First-principles data

HSE03 run on Be2Ru (P63/mmc), (10-10) surface, 11.2 Å film finished: electron work function = 4.56 eV